Computed values

[r2SCAN] an extra S atom in amorphous WN, in one cell, at the highest saddle of the easiest endless path, with nearby atoms N 2.31, W 2.33, W 2.36, N 2.39, W 2.42, N 2.57, N 2.59, W 2.64, W 2.84 Å away (remark: a learned potential made the glass): imaginary vibrational frequency of S in the fixed host, lowest of three modes = 42 cm-1, partial-Hessian vibrational frequency (only the S atom displaced, middle of three modes) = 349 cm-1, highest of the three normal-mode frequencies of sulfur in a rigid host = 436 cm-1